First-principles data

- triclinic C₂₂H₁₆F₆N₄O₈S₂U (P-1, #2): r2SCAN+rVV10 formation enthalpy -0.6 eV per atom
- Fr2ThBr6 (Fm-3m): r2SCAN+rVV10 shifted to the HSE06 gap optical absorption edge at 10 μm⁻¹ (direct transitions only) 5.59 eV, absorption coefficient at 589 nm from direct transitions 0.00 per μm, η_max of an ideal 0.5 μm thick solar cell (direct transitions only) 0.0 %
- orthorhombic O₃PrSc: DFT (r2SCAN) energy separation ΔE to the next valence band 0.00 eV
- monoclinic AgHgO₈S₂ (C2/m, #12): DFT (r2SCAN) net magnetization 0.0 μB per atom
- cubic Fr₃Sb (Fm-3m, #225): hybrid DFT (HSE06) calculated band gap 0.7 eV
- rhombohedral La₂P₃ (R-3m, #166): DFT (r2SCAN) principal EFG component Vzz at the La site -2.58 ×10²¹ V/m², EFG asymmetry parameter η at the La site 0.00, size of the La NMR quadrupolar coupling CQ 12.8 MHz, highest zero-field quadrupole resonance frequency of the La nuclei 2.75 MHz
- orthorhombic Ba₂Sb₃ (Immm, #71): r2SCAN+rVV10 average interband ε₂ between 800 and 2500 nm 12
- cubic CaCl₆MnRb₂ (Fm-3m, #225): r2SCAN+U+rVV10 shifted to the HSE06 gap long-wavelength refractive index 1.67, clamped-ion dielectric permittivity ε(∞) 2.80, n(589 nm) 1.70, νd 46, optical absorption edge at 1 μm⁻¹ (direct transitions only) 6.42 eV, calculated E_onset − Eg 0.71 eV
- hexagonal Bi₃PdZr₅ (P6₃/mcm, #193): DFT (r2SCAN) bulk modulus 112 GPa
- tetragonal Ge₂LaMnNi (I-4m2, #119): DFT (r2SCAN) average volume per atom 18 Å3/atom
- rhombohedral BaF₆Pu (R-3m, #166): r2SCAN+U minimum plutonium–fluorine bond distance d_min 2.17 Å, minimum barium–fluorine bond distance d_min 2.59 Å
- orthorhombic C₁₂H₁₂CdO₆ (C222₁, #20): r2SCAN+rVV10 rigidity modulus 5.8 GPa, tensile modulus 15.7 GPa, Poisson's ratio (μ) 0.35, ρ 2.06 g/cm³, K 15.2 GPa, elastic anisotropy (universal index) 5.0
- In2HfO5 (Pnma): DFT (r2SCAN) first-order pressure coefficient of the electronic gap 27.7 meV/GPa, calculated dE_g/d ln V -4.44 eV, K 160 GPa
- orthorhombic Co₆P₅Sc₃ (Pmmn, #59): DFT (r2SCAN) mean Bader atomic volume of scandium 10.1 Å³, mean Bader atomic volume of cobalt 11.4 Å³, mean Bader atomic volume of phosphorus 16.1 Å³
- monoclinic K₂Li₂PuSe₄ (C2/m, #12): r2SCAN+rVV10 calculated band gap 0.5 eV
- orthorhombic C₂Cl₅La₄ (Immm, #71): r2SCAN+rVV10 D(EF) 0.19 per eV per atom